DFT results

HSE06-D3(BJ) on r2SCAN+rVV10 geometries predicts that one Cl2 molecule on free-standing monolayer h-BN with a triangular nine-atom hole (six B and three N) whose 9 rim atoms each carry one H (in the physisorbed state) has a theoretical occupied–unoccupied gap at the Brillouin-zone centre (96-atom periodic sheet) of 2.93 eV.